First-principles data

In the lab, SnS2 (P-3m1) shows a band gap of 2.1 eV (n-type). When 2H-SnS₂ (space group P3̄m1) is calculated with r²SCAN+D3(BJ), the calculated band gap is 1.5 eV.

When a (112̄0)-oriented surface of hexagonal RuPt (space group P6̄m2) (6.8 Å thick) is calculated with PET-OMat-S (machine-learned potential), the surface energy γ is 2.3 J m-2.

We ran DFT (r2SCAN) on a (112̄0)-oriented surface of rhombohedral Cu₄Al₃ (space group R3̄m) (5.4 Å thick) and found that its electronic density of states near the Fermi level (within about 0.2 eV) is 0.394 states/eV per atom.

We ran PET-OMAD-S (machine-learned potential) on hexagonal Mo₃InTe₃ (space group P6₃/m) and found that its ΔHf is -0.2 eV/atom.

We ran DFT (PBE) on a (1 1 0)-oriented surface of tetragonal TaCo₂Al (space group P4/mmm) (5.9 Å thick) (remark: doubtful: it includes the strain energy of another functional's geometry) and found that its surface energy γ is 2.4 J m-2.

We ran DFT (PBEsol) on C substituting for N in TiMoN2 (space group P-3m1) (1 in 18) and found that its cell length a is 2.840 angstrom, its lattice constant c is 5.529 angstrom, its average of the 6 shortest interatomic distances from the doping site is 2.145 angstrom and its change in cell volume per atom is 0.449 %.

When trigonal Rb₂Sb₂Al₂O₇ (space group P3̄m1) is calculated with PBE0@PBE, the calculated band gap is 5.4 eV.

Measurements on ZnS (phase not stated) find an ionisation energy of 7.6 eV. When a (112̄0)-oriented surface of wurtzite ZnS (7.7 Å thick) is calculated with HSE06@PBE, the ionization energy is 7.1 eV.

In the lab, NiSi (Pnma) shows a work function of 4.82 eV. When a (1 1 0)-oriented surface of MnP-type NiSi (5.6 Å thick) is calculated with r²SCAN+rVV10, the WF is 4.7 eV.

We ran DFT (PBE) on Ga_{Si} (site 5 of 5) in rhombohedral SiSn (space group R3m) (20% Ga doping) and found that its electronic density of states near the Fermi level (within about 0.4 eV) is 0.249 states/eV per atom.

We ran DFT (PBE) on the (11-20) surface of GeSnSTe (space group R3m) (8.3 Å film) and found that its E_vac − E_CBM is 3.9 eV.

When a (112̄0)-oriented surface of trigonal InGaAlSb₃ (space group P3m1) (4.4 Å thick) is calculated with DFT (LDA) (remark: doubtful: it includes the strain energy of another functional's geometry), the surface energy γ is 0.5 J m-2.

When a (1 0 0)-oriented surface of orthorhombic TiSiO₄ (space group Cmmm) (9.4 Å thick) is calculated with DFT (PBE), the ionization energy is 7.5 eV.

Measurements on SiO2 (amorphous) find an electron affinity of 0.9 eV (300 K, approximate). When the (110) surface of stishovite (SiO2) (space group P42/mnm) (8.9 Å film) is calculated with r²SCAN+D4, the E_vac − E_CBM is 3.7 eV.

When the (0001) surface of InGaO3 (space group R-3) (18.8 Å film) is calculated with DFT (PBEsol), the average nearest-neighbour interatomic distance is 1.986 angstrom, the film thickness (nucleus to nucleus) is 16.71 angstrom and the minimum distance between any two atoms is 1.919 angstrom.

When hexagonal Fe₆Sn₂GeSi₃ (space group P6̄m2) is calculated with PET-OMat-S (machine-learned potential), the polycrystalline shear modulus in the Voigt-Reuss-Hill approximation is 25.67 GPa, the E_VRH is 72.19 GPa, the single-crystal elastic constant C11 is 204.3 GPa, the single-crystal elastic constant C12 is 200.9 GPa, the single-crystal elastic constant C13 is 48.84 GPa and the single-crystal elastic constant C33 is 193.2 GPa.